ordered Mg0.5Zn0.5O (space group R-3m), (11-20) face, 4.6 Å film / DFT-PBE / conduction band minimum below the vacuum level 4.1 eV
I6PbSn (space group R3), atomically thin sheet, 2 layers / PBE+D3(BJ) / conduction band minimum below the vacuum level 5.3 eV
layered hexagonal AlN (space group P63/mmc), (10-10) surface, 11.5 Å film / PBE+D3(BJ) / conduction band minimum below the vacuum level 2.9 eV [measured: AlN (P63mc): electron affinity = 1.9 eV]
rocksalt thallous iodide, (001) face, 3.6 Å film / DFT-PBE / conduction band minimum below the vacuum level 2.6 eV [measured: TlI (Cmcm): electron affinity = 3 eV]
Al2GaN3 (space group P-3m1), (11-20) face, 7.3 Å film / DFT-r2SCAN / conduction band minimum below the vacuum level 4.2 eV
AlN6Sc5 (space group C2/m), (100) face, 19.9 Å film / DFT-PBE / conduction band minimum below the vacuum level 3.3 eV
Te5Se (space group C2), (100) surface, 5.8 Å film / DFT (LDA) / conduction band minimum below the vacuum level 5.5 eV
InGaAsSb (space group R3m), (11-20) surface, 6.6 Å film / DFT-PBE / conduction band minimum below the vacuum level 4.4 eV
CuPt-ordered GaAs0.5Sb0.5 (space group R3m), (11-20) face, 4.2 Å film / DFT-PBE / conduction band minimum below the vacuum level 3.7 eV
antimony tritelluride, atomically thin sheet / SCAN / conduction band minimum below the vacuum level 4.3 eV
ordered W0.5Mo0.5O3 (space group Pm), atomically thin sheet, 1 layer / PBE0@PBE (remark: doubtful) / conduction band minimum below the vacuum level 6.9 eV
zincblende indium(III) nitride, (110) face, 7.1 Å film / DFT (LDA) / conduction band minimum below the vacuum level 5.0 eV [measured: InN (P63mc): electron affinity = 5.8 eV (approximate)]
tetragonal perovskite strontium hafnium oxide, (100) face, 5.7 Å film / DFT-PBEsol / conduction band minimum below the vacuum level 1.8 eV
B2InN3, neutral nitrogen-site vacancy (VN) in a sheet, 24-atom cell / DFT (LDA) (remark: doubtful) / conduction band minimum below the vacuum level 3.7 eV
zinc-blende AlAs (space group F-43m), (110) surface, 10.1 Å film / DFT-PBEsol / conduction band minimum below the vacuum level 4.6 eV [measured: AlAs (zincblende, F-43m): electron affinity = 3.5 eV (298 K)]
calcium monotelluride, slab model of the (110) surface, about 9 Å thick, with Zn for the outermost Ca / DFT-PBEsol / conduction band minimum below the vacuum level 5.5 eV
CrHfN3Nb (space group P3m1), (11-20) face, 9.5 Å film / DFT-r2SCAN (remark: doubtful) / conduction band minimum below the vacuum level 3.4 eV
GeMgO4Sn2 (space group Pm), atomically thin sheet, 1 layer / r²SCAN+rVV10 (remark: doubtful) / conduction band minimum below the vacuum level 2.1 eV
Li2O6SbTa (space group R-3), (11-20) face, 10.3 Å film / HSE06@PBE / conduction band minimum below the vacuum level 4.4 eV
BiTaTe4 (space group Pmn21), (100) face, 3.9 Å film / PW91 / conduction band minimum below the vacuum level 3.5 eV
SiO2, (001) film, about 9 Å thick, with Te for the outermost O / SCAN / conduction band minimum below the vacuum level 4.1 eV
ordered SnS1.5Se0.5 (space group Cm), atomically thin sheet, 2 layers / r²SCAN+D3(BJ) (remark: doubtful) / conduction band minimum below the vacuum level 5.1 eV
CaCdF4 (space group P4/mmm), (101) face, 9.5 Å film / revPBE+D3(BJ) / conduction band minimum below the vacuum level 3.7 eV
As2Ga3P (space group I-4m2), (100) face, 7.9 Å film / PBEsol+D3 / conduction band minimum below the vacuum level 4.1 eV